We ran rev-vdW-DF2 on a bilayer of α-In2Se3 (fourfold side up) on α-In2Se3 (fourfold side down) in AbBcA BcAaB stacking (sites lettered from the bottom, anions in capitals) (remark: not checked against measurements) and found that its rigid-layer shear (C) mode frequency is 15.1 cm⁻¹ and its rigid-layer breathing mode frequency is 21.3 cm⁻¹.